Calculated properties

| Compound | Space group | Case | Theory | Remark | Result |
|---|---|---|---|---|---|
| platinum (Pt) | - | ε_biax = -0.5% in the (001) plane | GFN1-xTB (tight binding) | - | strain energy per atom 0.027 meV atom⁻¹; mean in-plane normal stress in the tension-positive convention -0.081 GPa |
| monoclinic ordered Zr₀.₅Ti₀.₅O₂ | P2/c | ε_biax = +2% in the (010) plane | MACE-MPA-0 (machine-learned potential) | - | strain energy per atom 6.557 meV atom⁻¹; mean in-plane normal stress in the tension-positive convention 3.919 GPa |
| Pb2Sn4SSe5 | Cm | -1.5% uniaxial strain along [001], other dimensions held | DFT-PBE | - | strain energy per atom 1.009 meV atom⁻¹; uniaxial stress (tension positive) -0.807 GPa |
| hexagonal lithium phosphide | - | ε_biax = +3% in the (0001) plane | DFT-r2SCAN | - | strain energy per atom 9.456 meV atom⁻¹; mean in-plane normal stress in the tension-positive convention 3.221 GPa |
| trigonal Co₂Ag₃Cu₁₁ | P3m1 | -1.6% uniaxial strain parallel to [0001] | EAM (force field) | - | strain energy per atom 1.747 meV atom⁻¹; uniaxial stress (tension positive) -2.685 GPa |
| SnPt₄Se₁₀ | - | 2D slab, isotropic in-plane strain of +1% | GFN1-xTB (tight binding) | - | strain energy per atom 1.789 meV atom⁻¹; mean normal membrane stress (tension positive) 0.711 N/m |
| monoclinic gallium niobate (GaNbO₄) | C2/m | ε_biax = +0.75% in the (010) plane | PET-OMat-S (machine-learned potential) | - | strain energy per atom 1.160 meV atom⁻¹; mean in-plane normal stress in the tension-positive convention 1.908 GPa |
| hexagonal ordered Ta₀.₂Nb₀.₈N | P6̄m2 | ε_biax = -1.2% in the (112̄0) plane | MACE-MPA-0 (machine-learned potential) | - | strain energy per atom 7.719 meV atom⁻¹; mean in-plane normal stress in the tension-positive convention -9.582 GPa |
| Tl2Ga2Se3Te | P3m1 | +2.4% uniaxial strain along [11-20], other dimensions held | PET-MAD-S 1.6+D3(BJ) (machine-learned potential) | - | strain energy per atom 3.175 meV atom⁻¹; uniaxial stress (tension positive) 1.446 GPa |
| orthorhombic Ru₃Ir₅ | Amm2 | (001) biaxial strain, ε∥ = +2.4%, ε⊥ = 0 | DFT-PBEsol | - | strain energy per atom 40.69 meV atom⁻¹; mean in-plane normal stress in the tension-positive convention 18.71 GPa |
| rhombohedral ordered Ge₀.₉Si₀.₁ | R3m | ε_biax = -0.5% in the (0001) plane | Tersoff (force field) | - | strain energy per atom 0.667 meV atom⁻¹; mean in-plane normal stress in the tension-positive convention -0.960 GPa |
| monoclinic PtCuAl₂ | P2/m | ε_biax = +3% in the (001) plane | MACE-MPA-0 (machine-learned potential) | - | strain energy per atom 18.11 meV atom⁻¹; mean in-plane normal stress in the tension-positive convention 6.317 GPa |
| In3Al2P5 | I-4m2 | +2% biaxial strain in the (001) plane, other dimensions held | GFN1-xTB (tight binding) | - | strain energy per atom 8.909 meV atom⁻¹; mean in-plane normal stress in the tension-positive convention 2.795 GPa |
| trigonal ordered Mg₀.₅Zn₀.₅O | P3m1 | ε_biax = -1.5% in the (0001) plane | rigid-ion Morse (force field) | - | strain energy per atom 2.750 meV atom⁻¹; mean in-plane normal stress in the tension-positive convention -2.575 GPa |
| orthorhombic WMo₂ | Fmmm | uniaxial [010] strain of +2%, laterally clamped | EAM (force field) | - | strain energy per atom 8.745 meV atom⁻¹; uniaxial stress (tension positive) 8.722 GPa |
| monoclinic HfNb₅N₆ | C2/m | -1.5% uniaxial strain parallel to [100] | SevenNet-0 (machine-learned potential) | - | strain energy per atom 1.678 meV atom⁻¹; uniaxial stress (tension positive) -3.270 GPa |
| 3C-silicon carbide | F4̄3m | uniaxial [110] strain of +3%, laterally clamped | DFT-PBE | - | strain energy per atom 13.71 meV atom⁻¹; uniaxial stress (tension positive) 13.63 GPa |
| Ba2ZrTiO6 | P4/mmm | +2% uniaxial strain along [110] | DFT (LDA) | - | strain energy per atom 4.181 meV atom⁻¹; uniaxial stress (tension positive) 5.237 GPa |
| monoclinic ordered Ge₀.₁₂₅Si₀.₈₇₅ | C2/m | ε_biax = +0.75% in the (010) plane | DFT-r2SCAN | - | strain energy per atom 1.493 meV atom⁻¹; mean in-plane normal stress in the tension-positive convention 1.588 GPa |
| monoclinic Co₁₀Pd₅Ni | Pm | -1% uniaxial strain parallel to [001] | SevenNet-0 (machine-learned potential) | - | strain energy per atom 0.811 meV atom⁻¹; uniaxial stress (tension positive) -2.073 GPa |
| ZrSi2O6 | C222 | +2.4% biaxial strain in the (001) plane, other dimensions held | rigid-ion Morse (force field) | - | strain energy per atom 13.86 meV atom⁻¹; mean in-plane normal stress in the tension-positive convention 5.055 GPa |
| orthorhombic ordered Cd₀.₂₅Zn₀.₇₅O | Amm2 | ε_biax = -1% in the (001) plane | PET-OMAD-S (machine-learned potential) | - | strain energy per atom 0.655 meV atom⁻¹; mean in-plane normal stress in the tension-positive convention -0.844 GPa |
| trigonal ordered Cd₀.₇₅Hg₀.₂₅Te | P3m1 | ε_biax = +0.5% in the (0001) plane | DFT-PBEsol | - | strain energy per atom 0.308 meV atom⁻¹; mean in-plane normal stress in the tension-positive convention 0.367 GPa |
| tetragonal MnCuCd₂ | P4/mmm | ε_biax = +2.4% in the (001) plane | DFT-PBEsol | doubtful | strain energy per atom 1.172 meV atom⁻¹ |
| 4H-Ge | P63/mmc | +2% biaxial strain in the (0001) plane | DFT-r2SCAN | doubtful | strain energy per atom 10.38 meV atom⁻¹ |
| rhombohedral ordered InP₀.₈Sb₀.₂ | R3m | ε_biax = +2% in the (112̄0) plane | DFT-PBEsol | - | strain energy per atom 6.914 meV atom⁻¹; mean in-plane normal stress in the tension-positive convention 2.137 GPa |
| monoclinic zinc metastannate (ZnSnO₃) | C2/m | +3.6% uniaxial strain parallel to [010] | DFT-PBEsol | - | strain energy per atom 10.34 meV atom⁻¹; uniaxial stress (tension positive) 7.468 GPa |
| tetragonal ordered HgS₀.₇₅Te₀.₂₅ | I4̄2m | ε_biax = +1.2% in the (001) plane | PET-MAD-S 1.6 (machine-learned potential) | - | strain energy per atom 0.811 meV atom⁻¹; mean in-plane normal stress in the tension-positive convention 0.401 GPa |
| trigonal silicon diselenide (SiSe₂) | P3₁21 | ε_biax = +1% in the (0001) plane | RPBE | - | strain energy per atom 1.025 meV atom⁻¹; mean in-plane normal stress in the tension-positive convention 0.397 GPa |
| W4GeSi7 | Pm | -0.8% biaxial strain in the (001) plane | MACE-MPA-0 (machine-learned potential) | - | strain energy per atom 3.534 meV atom⁻¹; mean in-plane normal stress in the tension-positive convention -5.235 GPa |
| hexagonal lead telluride (PbTe) | P6₃/mmc | ε_biax = -4.5% in the (0001) plane | DFT-r2SCAN | - | strain energy per atom 27.13 meV atom⁻¹; mean in-plane normal stress in the tension-positive convention -2.748 GPa |
| cubic ordered Mg₀.₅Zn₀.₅In₂O₄ | F4̄3m | (001) biaxial strain, ε∥ = -3%, ε⊥ = 0 | PET-OMat-S (machine-learned potential) | - | strain energy per atom 22.95 meV atom⁻¹; mean in-plane normal stress in the tension-positive convention -9.983 GPa |